First-principles data

Formula & Symmetry & Method & Formation energy from the elements [eV/atom] \\
\hline
Ru$_{2}$Si & Fm$\bar{3}$m, cubic & LAK & -0.20 \\
Ti3O & Cmcm & r²SCAN & -1.27 \\
Cu$_{2}$HgSiSe$_{2}$Te$_{2}$ & Fmm2, orthorhombic & PBEsol & -0.16 \\
Li$_{2}$AgAuTiS$_{4}$ & I222, orthorhombic & r2SCAN+D3(BJ) & -1.06 \\